First-principles data

C9H15NO2 [P1] by r2SCAN+rVV10 → m_h* (27° from a*) 4.3 m_e, hole effective mass at 2° from [10−1] 22 m_e
CdCl4Mg [C2/m] by r2SCAN+rVV10 → hole effective mass along the b axis 1.9 m_e, m* of holes at 14° from the normal to (001) 2.3 m_e, hole effective mass at 14° from the a axis 4.7 m_e
O8RbSe2Tl3 [P-3m1] by r²SCAN → hole eff. mass (ab plane) 2.6 m_e, hole effective mass along the c axis 6.4 m_e
Pb2RuCl8 [C2/m] by r2SCAN+rVV10 → hole effective mass along the b axis 1.8 m_e, hole effective mass at 3° from the a axis 4.3 m_e, m* of holes at 3° from the normal to (001) 21 m_e
YNbNi2Sn2 [Pmn21] by r²SCAN → hole effective mass along the b axis 0.93 m_e, hole effective mass along the c axis 1.2 m_e, hole eff. mass (a direction) 1.7 m_e
Sc3SeBr4Cl3 [P3m1] by r2SCAN+rVV10 → hole eff. mass (ab plane) 3.0 m_e, hole effective mass along the c axis 1.8 m_e
Br3NPuY [C2/m] by r2SCAN+rVV10 → hole effective mass along the b axis 27 m_e
Na2O6SiU [I41/acd] by r²SCAN → hole eff. mass (ab plane) 6.8 m_e, hole effective mass along the c axis 8.4 m_e